* hydroxylated bixbyite Y$_2$O$_3$(111) surface with 3.1 bridging OH groups per nm², surface Y atom (bonded to 5 O, and to S of the adsorbate; 1.5 Å below the adsorbate-free surface's top heavy atom) beside reacted EtSH (split into C2H5S (on Y) and H (on O)), coverage 0.52 per nm²: PBEsol ΔSCF on r²SCAN+rVV10 geometries (remark: its lab check passed, but had no case like this; its calibration, in a metal, may not carry over; other products may be lower; less sure for a transition metal in a compound) Y 3d5/2 binding energy (referenced to the vacuum level of the adsorbate-free surface, calibrated to one measured line) 160.12 eV